DFT results

According to SevenNet-0 (machine-learned potential), YScPdCu in No. 216 (remark: without LO-TO splitting) has a highest optical phonon frequency at Γ of 176 cm-1.
At the M06 level, PdAs2 in C2/c shows a computed VBM–CBM gap of 1.57 eV.
At the HSE06+D3(BJ) level, V₃S₂ in No. 139 (remark: doubtful: it relaxed to a cell whose proportions differ from the given one's by over 8%) shows a frequency of the lowest Γ-point optical mode (negative values denote imaginary frequencies) of 125.3 cm-1.
At the DFT-PBEsol level, wurtzite MgSe in No. 186 (biaxially strained by +2% in the (0001) plane) shows an elastic strain energy of 4.511 meV/atom and a half-trace of the in-plane stress tensor (compression negative) of 1.349 GPa.
At the HISS level, SmSb₂O₄Br in No. 123 shows a computed VBM–CBM gap of 0.00 eV.
At the optB88-vdW level, Z-phase NbCrN shows a near-Fermi-level density of states (DOS, window half-width ≈ 0.2 eV) of 0.402 states/eV per atom.
At the LDA+SOC level, La₂SbSe in No. 123 shows an atomic volume of 30.0 Å³/atom.
At the HSE06+D3(BJ) level, VSnS2Se2 in P-3m1 (remark: doubtful) shows a computed VBM–CBM gap of 0.38 eV.
According to EV93, ordered Mg₀.₇₅Hg₀.₂₅S in No. 215 (biaxially strained by +2% in the (110) plane) has an average ε_∞ of 4.497 and a direction-averaged n(0) of 2.121.
At the vdW-DF3-opt1 level, Ca2AuSb in P4/mmm shows a near-Fermi-level density of states (DOS, window half-width ≈ 0.2 eV) of 0.299 states/eV per atom and a mean magnitude of the group velocity on the Fermi surface of 6.677 10⁵ m/s.
At the DFT-PBEsol level, BeZnGe2As4 in I-4 (+1% uniaxial strain along [110]) shows an elastic strain energy of 0.765 meV/atom and a σ_uniaxial (tensile > 0) of 1.163 GPa.
At the DFT-r2SCAN level, ordered Ti₂Mo₀.₅W₀.₅Al₃ in No. 12 shows a near-Fermi-level density of states (DOS, window half-width ≈ 0.4 eV) of 0.582 states/eV per atom.
According to PET-MAD-S 1.6 (machine-learned potential), Cs₂SI₄ in No. 139 has a formation energy of -1.08 eV/atom.
At the DFT-r2SCAN level, AgAl₆ in No. 12 shows an electron-phonon coupling strength λ of 0.457 and a mean free path l_e of conduction electrons at 300 K of 14.05 nm.
According to TM, YAgAuIn in No. 119 has an atomic volume of 20.4 Å³/atom.
At the r2SCAN+D3(BJ) level, Cs2O8IBr in I-4m2 shows a m_e* of 0.75 m_0.